Computed values

compound	space group	case	theory	remark	result
tetragonal CaRhSn₃	I4mm, #107	-	optB88-vdW	doubtful: it includes the strain energy of another functional's geometry	E_f -0.43 eV/atom
tetragonal SrCo₂Sn₂	I4/mmm, #139	-	SevenNet-0 (machine-learned potential)	doubtful: it relaxed to a cell whose proportions differ from the given one's by over 8%	lowest ω_opt(Γ) (< 0 if imaginary) -35.11 cm-1
tetragonal AgHg₂GaTe₄	I-42m, #121	-	HSEsol	-	computed direct band gap 0.590 eV; harmonic average of the effective mass of holes over crystal directions 0.168 m_0
MgHg2Zn5S8	P3m1	-	PET-OMAD-S+D3(BJ) (machine-learned potential)	-	C44 21.17 GPa; Hill-averaged Poisson ratio 0.348; longitudinal wave velocity of the polycrystalline aggregate 4.523 km s⁻¹; transverse elastic wave velocity in the polycrystal 2.183 km s⁻¹; θ_D^el 267.4 K
trigonal CdHgBe₂Te₄	P3m1, #156	-	evGW0@PBEsol	-	computed E_gap 1.33 eV
orthorhombic ordered Hg₀.₅Zn₀.₅S	Pna2₁, #33	-	DFT (LDA)	-	E_f -0.60 eV/atom
orthorhombic ZnYAl₄	Immm, #71	-	DFT-PBEsol	-	incompressibility 76 GPa
rhombohedral Cs₂TeN₂	R-3m, #166	-	PET-MAD-S 1.6+D3(BJ) (machine-learned potential)	-	mean atomic volume 35.4 Å^3/atom
InAl3P2As2	Cm	-	DFT (LDA)	-	mean atomic volume 22.3 Å^3/atom
tetragonal TaCu₃	P4/mmm, #123	-	DFT-PBEsol	-	E_f 0.09 eV/atom
orthorhombic Ti₃Si	Pmmn, #59	-	HISS	-	DOS within ~0.2 eV of E_F 0.462 states/eV per atom
tetragonal MgInAlTe₄	I-4, #82	[100] axis strained uniaxially by +2%	DFT-r2SCAN	-	static dielectric constant κ 9.4